Formula; Symmetry; Case; Functional; Remark; Result; observed
cubic zinc telluride; F-43m, no. 216; -; PBEsol; -; hole mass (harmonic mean over directions) 0.184 m_e; hole mass = 0.6 m_e (zinc blende, single value)
Hf3Zr3PtPd; R3; -; PBEsol; -; volume 19.4 Å³ per atom; -
monoclinic PbPdS4; P2/m, no. 10; -; optPBE-vdW; -; density of states within about 0.2 eV of the Fermi level 0.348 states/eV per atom; -
orthorhombic La4PSbAs2; Cmmm, no. 65; -; BLYP; -; density of states within about 0.2 eV of the Fermi level 0.094 states/eV per atom; -
tetragonal Pt2NpGe2; I4/mmm, no. 139; -; r2SCAN; not the ground state; magnetic moment 0.87 μB per atom; -
rhombohedral IrMn3Hf2; R-3m, no. 166; collinear up-up-down state; PBEsol; -; magnetic moment 0.25 μB per atom; -
monoclinic TiTa2ZrO8; P2/m, no. 10; pressure: 7.5 GPa; PBEsol; -; calculated band gap 0.00 eV; -
PoSe2; R-3m; +3% uniaxial strain along [1-100]; rev-vdW-DF2; -; volume 29.6 Å³ per atom; -
trigonal Sc2LiNaS4; P3m1, no. 156; pressure: 16 GPa; r2SCAN; -; calculated smallest direct gap 2.524 eV; -
C3S2; Cmce; -; r2SCAN+D3(BJ); -; electron effective mass 1.36 electron masses; -
trigonal ReNbSTe3; P3m1, no. 156; -; optPBE-vdW; -; density of states within about 0.2 eV of the Fermi level 1.062 states/eV per atom; -
V2N; P42/mnm; -; HSE06; without LO-TO splitting; highest zone-center phonon 690 cm⁻¹; -
monoclinic In3Se2S2; C2/m, no. 12; -; MACE-MPA-0 (machine-learned potential); -; bulk modulus 40 GPa; -
In4BiAs2Sb; C2; -; r2SCAN; -; volume 32.6 Å³ per atom; -
hexagonal Ni7Mn; P-6m2, no. 187; -; PBEsol; -; magnetic moment 0.94 μB per atom; -
rhombohedral Co3RuGeSi3; R3, no. 146; -3% equibiaxial strain in (0001), other strain components zero; PBEsol; -; "mean distance to the nearest neighbour 2.292 Å; shortest distance from Co to its first shell of neighbours 2.280 Å; longest distance from Co to its first shell of neighbours 2.827 Å"; -